(101) face of alpha-cristobalite SiO2 carrying 4.9 hydroxyls per square nanometre as single silanols, Mo atom (in C6H16MoN3; bonded to 3 N, and to O of the surface) of the adsorbed product of the step O-Mo(NtBu)2(NMe2)* → O-Mo(NtBu)(NMe2)(NH)* + Me2C=CH2 (earlier: Mo(NtBu)2(NMe2)2 binds at O-H and loses NMe2 as HNMe2), adsorbed at an areal density of 0.61/nm² | r2SCAN ΔSCF on r2SCAN+rVV10 geometries (remark: not checked against measurements; the product may have lower forms; less sure for a transition metal in a compound) | core-level Mo 3d5/2 binding-energy shift (relative to Mo bonded to 4 N in gaseous Mo(NtBu)2(NMe2)2) 1.38 eV | initial-state part of the Mo 3d5/2 shift (relative to Mo bonded to 4 N in gaseous Mo(NtBu)2(NMe2)2) 1.64 eV | final-state (screening) part of the Mo 3d5/2 shift (relative to Mo bonded to 4 N in gaseous Mo(NtBu)2(NMe2)2) -0.26 eV